Calculated properties

Compound & Case & Method & Remark & Result \\
\hline
freestanding Hf0.5Zr0.5O2 membrane with (011) faces and 8 cation layers, derived from the polar oIII polymorph (Pca2_1) & polar axis c, Hf and Zr in alternate planes, with 2 H2O taken up on each face and 1 × (H⁺ taken off on the positive face and H⁺ added on the negative face) per 37 Å² cell & r2SCAN+rVV10 & not checked against measurements & ECN of cation layer 1 from the P+ surface 5.6; ECN of cation layer 2 from the P+ surface 6.9; ECN of cation layer 3 from the P+ surface 6.8; ECN of cation layer 4 from the P+ surface 6.8; ECN of cation layer 5 from the P+ surface 6.8; ECN of cation layer 6 from the P+ surface 6.7 \\
freestanding (100)-oriented nonpolar Pbcn HfO2 thin film with a thickness of 6 cation layers & indexed on a 4.9 × 5.7 × 5.2 Å cell, with 2 H2O taken up on each face per 30 Å² cell & r2SCAN+rVV10 & not checked against measurements & cation layer 1 effective coordination number (layers numbered from the surface, mean of top and bottom) 5.8; cation layer 2 effective coordination number (layers numbered from the surface, mean of top and bottom) 5.9; cation layer 3 effective coordination number (layers numbered from the surface, mean of top and bottom) 5.9 \\